compound  system  method  remark  log10(net TOF / s⁻¹) at 150 °C, without competing reactions  log10(net TOF / s⁻¹) at 250 °C, without competing reactions  log10(net TOF / s⁻¹) at 350 °C, without competing reactions
amorphous Si₃N₄ surface with 4.3 NH₂ nm⁻² and 4.3 NH nm⁻²  reaction [C5HF6O2]* + HfCp(NMe2)3 → NMe2* + [C5HF6O2]Hf(C5H5)(NMe2)2 (HfCp(NMe2)3 = (cyclopentadienyl)tris(dimethylamido)hafnium) at a full inhibitor layer of hexafluoroacetylacetone (enol) (bound by Hhfac + NH2* → C5HO2F6* + NH3; 1.7 per nm²), cell footprint 1.16 nm², gas pressure set to 10 Pa  transition-state theory on optB88-vdW//r²SCAN+rVV10  not checked against measurements; a higher saddle may lie on the way; its edge-sharing tetrahedra may be unusually reactive; one patch of a glass that a learned potential made; the slab has a lower form; with estimated vibrations  -29.1  -24.4  -21.1